First-principles data

Ir2PtCo3 in P4/mmm / r²SCAN / near-Fermi-level density of states (DOS, window half-width ≈ 0.4 eV): 0.940 states/eV per atom / spin polarization near EF: -34.79 % / maximum atom-resolved spin moment: 2.228 μ_B
Ni4RhTa in F-43m, No. 216 / r²SCAN / Voigt-Reuss-Hill Poisson ratio ν_VRH: 0.294 / polycrystalline P-wave velocity: 5.935 km/s / speed of sound (shear waves, polycrystal): 3.204 km/s / Debye temperature ΘD from the average sound velocity: 466.2 K
InZr4N3 in P63/mmc, No. 194 / r²SCAN / near-Fermi-level density of states (DOS, window half-width ≈ 0.4 eV): 0.271 states/eV per atom
(110)-oriented MoW4Nb3 surface in P4mm, No. 99, film thickness 11.2 Å / HSE / theoretical VBM–CBM gap: 0.00 eV
stannite SnZnCu2Se4, point defect Hf_{Sn}, 1-in-5 replacement / vdW-DF (remark: doubtful: it includes the strain energy of another functional's geometry) / substitution energy: -2.28 eV
Bi3Sr2 in C2/m, No. 12 / HSEsol / near-Fermi-level density of states (DOS, window half-width ≈ 0.4 eV): 0.337 states/eV per atom
La2PoTe in P4/mmm, No. 123 / rev-vdW-DF2 / K0: 55 GPa
Bi3As5Se12 in Pm, No. 6 / PET-OMAD-S (machine-learned potential) / ΔHf: -0.18 eV per atom
Zn2Pd9Ta in P4/mmm, No. 123, neutral point defect V_{Zn}, pure-element reservoirs, 48-atom supercell / BEEF-vdW (remark: doubtful: it includes the strain energy of another functional's geometry) / formation enthalpy: 2.29 eV
AlInPSb in P1, No. 1, neutral point defect V_{Al} (site 4 of 4), simulation box of 32 atoms / r²SCAN / theoretical widest gap in the density of states around EF: 0.539 eV / theoretical energy gap between occupied and unoccupied states: 0.000 eV
AlGaInP3 in Cc, No. 9 / HISS (remark: doubtful) / me*: 0.34 m0
Sb2Se in P-3m1, No. 164, neutral point defect V_{Se} (6-fold site), in the selenium-rich limit, using a cell of 36 atoms / rVV10 / formation enthalpy: 1.92 eV
Ga2AgAu2Sc in P-3m1, No. 164 / r²SCAN / near-Fermi-level density of states (DOS, window half-width ≈ 0.2 eV): 0.461 states/eV per atom
CuLuO2 in R-3m, No. 166, point defect Hf_{Lu}, 1-in-7 replacement / r2SCAN+D3(BJ)-ATM / substitution energy: 2.04 eV
Pb3Sn3S4Se2 in P3m1, neutral Se vacancy (next to 3 Pb and 3 Sn), 36-atom cell, from the pure elements / N12 / formation enthalpy: 1.58 eV
MgGeSn2O6 in R3, In substituting for Sn (site 1 of 2), 1 in 8 / GGA-PBEsol / substitution energy: 0.49 eV
(101)-oriented Zn5ScMg4 surface in P4/mmm, No. 123, film thickness 12.8 Å / HISS (remark: doubtful: it includes the strain energy of another functional's geometry) / E_surf: 1.09 J/m²
VGa3O7 in R3m, No. 160, point defect Ti_{Ga}, 1-in-9 replacement / HSE (remark: doubtful) / theoretical widest gap in the density of states around EF: 2.657 eV
Bi3SbV4O16 in P2 / GGA-PBEsol / ΔHf: -1.94 eV per atom
Ba4SiGe in R-3m, No. 166, neutral point defect V_{Ba} (next to 1 Ge and 3 Si), simulation box of 24 atoms / r2SCAN50 / maximum atom-resolved spin moment: 0.529 μ_B
Y2MgF8 in C2/m, No. 12 / GGA-PBEsol / ΔHf: -3.96 eV per atom
Ga4PtIr3Sr2 in P-4m2, No. 115, neutral point defect Pt_{Ga} (site 1 of 3), simulation box of 30 atoms / r2SCAN+D3(BJ) / near-Fermi-level density of states (DOS, window half-width ≈ 0.4 eV): 0.374 states/eV per atom
PbPoMnO6 in P312, No. 149, neutral point defect V_{O}, simulation box of 27 atoms / PBEsol+U / theoretical widest gap in the density of states around EF: 0.458 eV / theoretical energy gap between occupied and unoccupied states: 0.458 eV
Ni3Pd4Co7 in P3m1, No. 156, point defect Zn_{Co} (site 1 of 7), 14.3% Zn doping / GGA-PBEsol / near-Fermi-level density of states (DOS, window half-width ≈ 0.4 eV): 1.180 states/eV per atom / spin polarization near EF: -58.49 % / total magnetic moment per cell: 13.24 μ_B / maximum atom-resolved spin moment: 1.857 μ_B